Computed values

- InGaZnO4 (amorphous, quench rate = 3 K/ps), Ga atom (bonded to 4 O; 2.75 Å from the defect) at interstitial H (charge -1; as H on metal; nearest metals Zn at 1.8 Å, In at 2.0 Å, In at 2.4 Å, Ga at 2.7 Å and Ga at 2.7 Å): DFT (r2SCAN) (remark: not checked against measurements; a learned potential made the glass; usually not the lowest form at this charge; without the cell's charged background, about 0.2 eV higher per unit of positive charge; with the core hole its sign may differ) initial-state Ga 1s binding-energy shift (relative to its element's mean in the defect-free film) -0.01 eV, initial-state Ga 1s binding-energy shift (relative to the same atom without the defect) -0.18 eV
- amorphous mixed oxide of indium, gallium and zinc in the atomic proportions 2:1:1, Ga atom (bonded to 4 O; 3.83 Å from the defect) at an O vacancy holding one H (charge +1; as H on metal; the missing O was bonded to 2 In and 2 Zn; nearest metals Zn at 2.0 Å, In at 2.2 Å, In at 2.2 Å, Zn at 2.5 Å and Zn at 3.5 Å): DFT (r2SCAN) (remark: not checked against measurements; a learned potential made the glass; without the cell's charged background, about 0.2 eV higher per unit of positive charge; with the core hole its sign may differ) initial-state Ga 1s binding-energy shift (relative to its element's mean in the defect-free film) 0.05 eV, initial-state Ga 1s binding-energy shift (relative to the same atom without the defect) 0.11 eV
- amorphous-phase Ga2O3, Ga atom (bonded to 4 O; 3.90 Å from the defect) at an O vacancy (charge 0; the missing O was bonded to 4 Ga; nearest metals Ga at 1.5 Å, Ga at 1.8 Å, Ga at 2.3 Å, Ga at 2.3 Å and Ga at 3.4 Å): DFT (r2SCAN) (remark: not checked against measurements; a learned potential made the glass; with the core hole its sign may differ) initial-state Ga 1s binding-energy shift (relative to its element's mean in the defect-free film) 0.18 eV, initial-state Ga 1s binding-energy shift (relative to the same atom without the defect) 0.07 eV